Calculated properties

La2Ru5Si4 (lanthanum ruthenium silicide) in Fmmm, No. 69 by r²SCAN => shear modulus 84.8 GPa, modulus of elasticity 216 GPa, Poisson's ratio ν 0.27, crystal density 7.69 g cm⁻³, B 155 GPa, universal anisotropy factor AU 0.17
Zr2PdAu3 intermetallic in P4mm, No. 99 by r²SCAN => shear modulus 57.3 GPa, modulus of elasticity 154 GPa, Poisson's ratio ν 0.34, crystal density 13.3 g cm⁻³, B 164 GPa, universal anisotropy factor AU 2.1
C10H13BiCl2O2 in P-1, No. 2 by r²SCAN+rVV10 => shear modulus 5.1 GPa, modulus of elasticity 13.4 GPa, Poisson's ratio ν 0.32, crystal density 2.45 g cm⁻³, B 12.2 GPa, universal anisotropy factor AU 2.0
TbZnSn2 intermetallic in P4/nmm, No. 129 by r²SCAN => shear modulus 36.5 GPa, modulus of elasticity 93.0 GPa, Poisson's ratio ν 0.27, crystal density 8.26 g cm⁻³, B 67.1 GPa, universal anisotropy factor AU 0.33
Pd2Sc2O7 (palladium scandium oxide) in Fd-3m, No. 227 by r²SCAN => shear modulus 112 GPa, modulus of elasticity 288 GPa, Poisson's ratio ν 0.28, crystal density 5.84 g cm⁻³, B 217 GPa, universal anisotropy factor AU 0.03
BaMn4O8 (barium manganese oxide) in I4/m, No. 87 by r²SCAN+U => shear modulus 59.2 GPa, modulus of elasticity 159 GPa, Poisson's ratio ν 0.34, crystal density 5.60 g cm⁻³, B 166 GPa, universal anisotropy factor AU 2.1 [observed: BaMn4O8 (hollandite): density 4.9 g/cm³]
AlLi4SbO6 in C2, No. 5 by r²SCAN => shear modulus 77.8 GPa, modulus of elasticity 190 GPa, Poisson's ratio ν 0.22, crystal density 4.25 g cm⁻³, B 112 GPa, universal anisotropy factor AU 1.6
Ba2CaF8 (barium calcium fluoride) in Cm, No. 8 by r²SCAN => shear modulus 24.6 GPa, modulus of elasticity 64.4 GPa, Poisson's ratio ν 0.31, crystal density 4.60 g cm⁻³, B 54.3 GPa, universal anisotropy factor AU 0.77
PdAl4Si in I41/amd by r²SCAN => shear modulus 46.9 GPa, modulus of elasticity 122 GPa, Poisson's ratio ν 0.30, crystal density 3.86 g cm⁻³, B 102 GPa, universal anisotropy factor AU 1.0
9R-BaMnO3 in R-3m by r²SCAN+U => shear modulus 67.6 GPa, modulus of elasticity 170 GPa, Poisson's ratio ν 0.26, crystal density 6.15 g cm⁻³, B 117 GPa, universal anisotropy factor AU 0.44 [observed: BaMnO3 (β, hexagonal, P63/mmc): density 6.11 g/cm³ (X-ray density)]
ZnCr4Se8 (zinc chromium selenide) in F-43m, No. 216 by r²SCAN => shear modulus 28.5 GPa, modulus of elasticity 73.4 GPa, Poisson's ratio ν 0.29, crystal density 5.45 g cm⁻³, B 57.2 GPa, universal anisotropy factor AU 0.18
KZnBr3·2H2O in P21/c by r²SCAN => shear modulus 6.4 GPa, modulus of elasticity 16.6 GPa, Poisson's ratio ν 0.30, crystal density 3.09 g cm⁻³, B 14.0 GPa, universal anisotropy factor AU 0.38 [observed: KZnBr3(H2O)2 (β, P212121): density 3.054 g/cm³ (single crystal, X-ray density)]
La4Ag2AuIn intermetallic in R-3m, No. 166 by r²SCAN => shear modulus 15.2 GPa, modulus of elasticity 41.8 GPa, Poisson's ratio ν 0.38, crystal density 7.95 g cm⁻³, B 57.7 GPa, universal anisotropy factor AU 0.73
Ru2LaGeP in I4mm, No. 107 by r²SCAN => shear modulus 81.4 GPa, modulus of elasticity 201 GPa, Poisson's ratio ν 0.23, crystal density 8.23 g cm⁻³, B 117 GPa, universal anisotropy factor AU 0.66
C2H10Li2N2O8S2 in C2/c, No. 15 by r²SCAN+rVV10 => shear modulus 18.5 GPa, modulus of elasticity 47.3 GPa, Poisson's ratio ν 0.28, crystal density 2.03 g cm⁻³, B 35.2 GPa, universal anisotropy factor AU 0.39
La2Ga2Al intermetallic in C2/m, No. 12 by r²SCAN => shear modulus 29.5 GPa, modulus of elasticity 75.5 GPa, Poisson's ratio ν 0.28, crystal density 5.85 g cm⁻³, B 55.6 GPa, universal anisotropy factor AU 3.2
Zr3InN in C2/m by r²SCAN => shear modulus 66.4 GPa, modulus of elasticity 170 GPa, Poisson's ratio ν 0.28, crystal density 7.16 g cm⁻³, B 126 GPa, universal anisotropy factor AU 0.55
NH4Ni(HCO2)Cl2 in C2/c, No. 15 by r²SCAN+U+rVV10 => shear modulus 10.7 GPa, modulus of elasticity 28.5 GPa, Poisson's ratio ν 0.33, crystal density 2.36 g cm⁻³, B 20.4 GPa, universal anisotropy factor AU 4.0
AlAsSe4 in C2/c, No. 15 by r²SCAN+rVV10 => shear modulus 6.5 GPa, modulus of elasticity 16.9 GPa, Poisson's ratio ν 0.30, crystal density 3.99 g cm⁻³, B 11.7 GPa, universal anisotropy factor AU 8.0
hexagonal MnFeP in P-62m by r²SCAN => shear modulus 111 GPa, modulus of elasticity 278 GPa, Poisson's ratio ν 0.26, crystal density 6.83 g cm⁻³, B 189 GPa, universal anisotropy factor AU 0.19
Mg5RhAu in P4/mmm by r²SCAN => shear modulus 26.8 GPa, modulus of elasticity 71.1 GPa, Poisson's ratio ν 0.32, crystal density 5.22 g cm⁻³, B 67.5 GPa, universal anisotropy factor AU 0.83
CrPd4Cu in P4/mmm by r²SCAN => shear modulus 63.9 GPa, modulus of elasticity 170 GPa, Poisson's ratio ν 0.33, crystal density 10.6 g cm⁻³, B 170 GPa, universal anisotropy factor AU 1.1
NaLiNiPO4F in P2_1/c, No. 14 by r²SCAN+U => shear modulus 49.3 GPa, modulus of elasticity 126 GPa, Poisson's ratio ν 0.28, crystal density 3.54 g cm⁻³, B 95.8 GPa, universal anisotropy factor AU 0.12
Ti7Zn3 in C2/m by r²SCAN => shear modulus 52.1 GPa, modulus of elasticity 134 GPa, Poisson's ratio ν 0.29, crystal density 5.48 g cm⁻³, B 104 GPa, universal anisotropy factor AU 1.4
ZrTiW4 intermetallic in F-43m, No. 216 by r²SCAN => shear modulus 93.7 GPa, modulus of elasticity 247 GPa, Poisson's ratio ν 0.32, crystal density 13.5 g cm⁻³, B 224 GPa, universal anisotropy factor AU 0.12
Ca2PdScO6 (calcium palladium scandium oxide) in P2_1/c, No. 14 by r²SCAN => shear modulus 74.3 GPa, modulus of elasticity 193 GPa, Poisson's ratio ν 0.30, crystal density 4.59 g cm⁻³, B 162 GPa, universal anisotropy factor AU 0.12
AgTe (silver telluride) in C2/m, No. 12 by r²SCAN+rVV10 => shear modulus 14.8 GPa, modulus of elasticity 39.4 GPa, Poisson's ratio ν 0.33, crystal density 7.69 g cm⁻³, B 36.0 GPa, universal anisotropy factor AU 4.0 [observed: AgTe (empressite, Pnma): density 7.51 g/cm³ (298 K, specific gravity)]
BaCuSb2 in Cmcm by r²SCAN+rVV10 => shear modulus 24.9 GPa, modulus of elasticity 65.0 GPa, Poisson's ratio ν 0.30, crystal density 6.72 g cm⁻³, B 55.0 GPa, universal anisotropy factor AU 0.67
C30H22Br8Cd2N4O12 in P-1 by r²SCAN+rVV10 => shear modulus 7.3 GPa, modulus of elasticity 19.6 GPa, Poisson's ratio ν 0.34, crystal density 2.63 g cm⁻³, B 17.0 GPa, universal anisotropy factor AU 5.2
NdNiAl4 intermetallic in Cmcm, No. 63 by r²SCAN => shear modulus 65.4 GPa, modulus of elasticity 159 GPa, Poisson's ratio ν 0.22, crystal density 4.85 g cm⁻³, B 93.9 GPa, universal anisotropy factor AU 0.21
YbIrSn in P-62m by r²SCAN => shear modulus 37.7 GPa, modulus of elasticity 102 GPa, Poisson's ratio ν 0.35, crystal density 12.9 g cm⁻³, B 115 GPa, universal anisotropy factor AU 0.57
SrSb2B4O12 in C2/c, No. 15 by r²SCAN => shear modulus 36.2 GPa, modulus of elasticity 95.0 GPa, Poisson's ratio ν 0.31, crystal density 4.28 g cm⁻³, B 79.0 GPa, universal anisotropy factor AU 5.4